Task: estimate the RPBE//rev-vdW-DF2 result for the reaction Ru(tmm)(CO)3* → Ru(CO)3* + tmm* on Ru(0001) precovered with 5.0 O per nm² (1.59 nm² cell, tmm: trimethylenemethane) (remark: DFT didn't follow the whole path).
Answer: activation energy from the adsorbed reactant 0.78 eV and transition-state energy relative to the gas-phase reactant 0.72 eV

Task: estimate the r2SCAN+rVV10//rev-vdW-DF2 result for the reaction MoCp(CO)2(NO)* → MoCp(CO)(NO)* + CO* on Mo(111) (remark: the same calculation in rev-vdW-DF2 missed its lab check; it probably has a faster way to split).
Answer: activation energy from the adsorbed reactant 0.14 eV and transition-state energy relative to the gas-phase reactant -6.09 eV

Q: What does rev-vdW-DF2 give for HCOOH* → CHOH* + O* on Rh(111) precovered with 6.0 CO/nm² (A = 1.01 nm²) (remark: this method missed its lab check on clean surfaces' barriers)?
A: The activation energy from the adsorbed reactant is 1.33 eV, the reverse E$_{a}$ relative to isolated adsorbed products is 0.75 eV and the transition-state energy relative to the gas-phase reactant is 0.33 eV.

Q: What does optB88-vdW//rev-vdW-DF2 give for the reaction C6H6* → cyclo[CCHCHCHCHCH]* + H* on Ir(111) (remark: the same calculation in rev-vdW-DF2 missed its lab check)?
A: The activation energy from the adsorbed reactant is 1.29 eV and the transition-state energy relative to the gas-phase reactant is -0.75 eV.

Task: estimate the r2SCAN+rVV10//rev-vdW-DF2 result for the reaction Ru(dmbd)(CO)3* → Ru(CH3C(CH2)C(CH2)CH2)(CO)3* + H* on Ru/Si-terminated CsCl-type RuSi(110) (dmbd: 2,3-dimethylbutadiene) (remark: the same calculation in rev-vdW-DF2 missed its lab check).
Answer: activation energy from the adsorbed reactant 1.11 eV and transition-state energy relative to the gas-phase reactant 0.11 eV

Task: estimate the optB88-vdW//rev-vdW-DF2 result for the reaction Cu(iPr-amd)* → Cu* + iPr-amd* on Cu(111) (iPr-amd: N,N'-diisopropylacetamidinate) (remark: the same calculation in rev-vdW-DF2 missed its lab check).
Answer: activation energy from the adsorbed reactant 0.40 eV and transition-state energy relative to the gas-phase reactant -2.72 eV

Task: estimate the optB88-vdW//rev-vdW-DF2 result for the reaction Ta(N(CH3)2)5* → Ta(N(CH3)2)4* + N(CH3)2* on Al-terminated Al3Ta(110) (remark: the same calculation in rev-vdW-DF2 missed its lab check).
Answer: activation energy from the adsorbed reactant 0.52 eV and transition-state energy relative to the gas-phase reactant -0.55 eV